Computed values

* a layer of atomic O on the Ru(10-11) surface, 10.6 O atoms/nm²: rev-vdW-DF2 (remark: this method missed its lab check on pure metals) mean adsorption energy per O atom (O taken from gaseous H2O minus H2, negative if exothermic) -0.22 eV
* a layer of atomic O on the W(110) surface, 10.5 O atoms/nm²: BEEF-vdW on rescaled rev-vdW-DF2 geometries (remark: the same calculation in rev-vdW-DF2 missed its lab check on pure metals) mean adsorption energy per O atom (O taken from gaseous H2O minus H2, negative if exothermic) -1.60 eV